LAK on r2SCAN geometries predicts that a Ga atom (with a share of the trapped electrons; neighbours O at 1.90, 1.90 and 1.91 Å; nearest metal Zn at 2.49 Å; 1.42 Å from the defect) at an O vacancy (charge 0; the missing O was bonded to 2 Ga and 2 Zn; nearest metals Ga at 1.4 Å, Zn at 1.6 Å, Zn at 2.3 Å, Ga at 2.4 Å and Zn at 3.5 Å) in glassy InGaZnO₄ (remark: such values missed their lab check; a learned potential made the glass) has a gallium-71 quadrupolar coupling C_Q of -16.8 MHz and an asymmetry parameter η of the electric field gradient tensor of 0.74. transition-state theory on rev-vdW-DF2//r2SCAN+rVV10 gives MoOCl4 adsorbed on amorphous SiO2 with 4.1 OH per nm² (1.45 nm² cell, gas at 10 Pa) (remark: not checked against measurements; one patch of a glass that a learned potential made; the slab has a lower form) a log10 of the fractional coverage of physisorbed or chemisorbed intact molecules in equilibrium with the gas at 250 °C, not counting reactions of -6.7.